Computed values

matlockite-type GdOCl
functional: DFT (LDA)
maximum local spin moment: 6.856 Bohr magnetons